{"compound": "CaCuBN", "space_group": "#129", "system": "Cd replacing Ca (Cd_Ca), 1 in every 8 substituted", "method": "r2SCAN", "lattice constant a [Å]": 3.508, "lattice constant c [Å]": 7.886, "mean distance from the doped site to its 5 nearest neighbours [Å]": 2.473, "change in volume per atom [%]": -0.539}
{"compound": "SrPt₂GaAl intermetallic", "space_group": "#119", "system": "(100) surface, d_slab = 8.4 Å", "method": "WC", "calculated band gap [eV]": 0.00}
{"compound": "Mo₄Cr intermetallic", "space_group": "#87", "method": "LDA", "density of states within about 0.2 eV of the Fermi level [states/eV per atom]": 0.708}
{"compound": "BaGa4O7", "space_group": "C2/c", "method": "DSH", "calculated widest gap near the Fermi level [eV]": 6.209, "calculated gap between filled and empty levels [eV]": 6.209}
{"compound": "scandium nitride Sc₂N", "space_group": "#166", "system": "neutral N-site vacancy (V_N) (site 2 of 2), N-rich environment, 24 atoms per supercell", "method": "WC", "remark": "doubtful: it includes the strain energy of another functional's geometry", "formation energy [eV]": 5.23}
{"compound": "TiCo2Ni3Al4", "space_group": "P4mm", "method": "LDA", "density of states within about 0.4 eV of the Fermi level [states/eV per atom]": 0.675}
{"compound": "nickel platinum sulfide NiPtS₂", "space_group": "#98", "method": "r2SCAN", "volume [Å³ per atom]": 17.2}
{"compound": "rubidium potassium gold phosphide RbKAuP", "space_group": "#38", "method": "HSE06", "lattice constant a [Å]": 6.402, "lattice constant b [Å]": 10.11, "lattice constant c [Å]": 7.501}
{"compound": "tin tungsten oxide SnWO₅", "space_group": "#5", "system": "In replacing Sn (In_Sn), 1 in every 4 substituted", "method": "GAM", "net spin moment of the cell [μB]": 1, "largest spin moment on one atom [μB]": 0.691}
{"compound": "Ti₅C₄N", "space_group": "#166", "system": "B replacing C (B_C) (site 2 of 2), 1 in every 16 substituted", "method": "HSE12", "density of states within about 0.4 eV of the Fermi level [states/eV per atom]": 0.111}
{"compound": "Co₂Ga₂Sn intermetallic", "space_group": "#164", "system": "(0001) surface, d_slab = 9.7 Å", "method": "PBEsol", "work function [eV]": 4.73}
{"compound": "LaPd₂Ga₂ intermetallic", "space_group": "#129", "system": "(100) surface, d_slab = 4.4 Å", "method": "PBEsol", "remark": "doubtful", "density of states within about 0.2 eV of the Fermi level [states/eV per atom]": 0.714}
{"compound": "Sr3NiAu", "space_group": "C2/m", "method": "PET-OMat-S (machine-learned potential)", "remark": "without LO-TO splitting", "highest zone-center phonon frequency [cm⁻¹]": 273}
{"compound": "Cs₂CeIBr₅", "space_group": "#8", "method": "r2SCAN", "energy of mixing from Cs2CeBr6 and Cs2CeI6 in the P-3m1 structure [meV/atom]": 4.509}
{"compound": "barium iridate", "space_group": "#15", "method": "vdW-DF2", "remark": "doubtful: it includes the strain energy of another functional's geometry", "formation energy [eV per atom]": -1.91}
{"compound": "silver copper tin selenide Ag₂CuSnSe₄", "space_group": "#82", "method": "PBEsol", "density of states within about 0.4 eV of the Fermi level [states/eV per atom]": 0.502}
{"compound": "Zn₃S₂Te", "space_group": "#44", "method": "PBEsol", "formation energy [eV per atom]": -0.65}
{"compound": "AlSeO₄F", "space_group": "#2", "system": "neutral interstitial F (Fᵢ), 28-atom supercell", "method": "optPBE-vdW", "calculated gap between filled and empty levels [eV]": 1.048}
{"compound": "(101)-oriented ThAsS surface", "space_group": "#129", "system": "d_slab = 7.2 Å", "method": "HSE06", "calculated band gap [eV]": 0.00}
{"compound": "Ti2CuAl", "space_group": "P21/m", "system": "(001) surface, 15.0 Å film", "method": "r2SCAN", "work function [eV]": 4.12}
{"compound": "Y2Cu2GeSn", "space_group": "P3m1", "system": "(11-20) surface, 4.4 Å film", "method": "HISS", "electron affinity [eV]": 3.18}
{"compound": "yttrium antimonide Y₂Sb", "space_group": "#139", "system": "(100) surface, d_slab = 8.7 Å", "method": "HSE06", "calculated band gap [eV]": 0.00}
{"compound": "Ti2CuH2", "space_group": "I4/mmm", "system": "(100) surface, 7.8 Å film", "method": "r2SCAN+rVV10", "density of states within about 0.2 eV of the Fermi level [states/eV per atom]": 0.610}
{"compound": "calcium scandium platinum phosphide Ca₂ScPt₇P₃", "space_group": "#119", "system": "neutral Ne interstitial (Neᵢ), 26-atom host supercell, chemical potentials taken from the elemental phases", "method": "optB88-vdW", "remark": "doubtful: it includes the strain energy of another functional's geometry", "formation energy [eV]": 2.72}